Computed values

Rb2Na4Co2O5 (P42/mnm) | r²SCAN+U | quadrupole coupling size (Co) 41.8 MHz | highest NQR line (Co) 8.52 MHz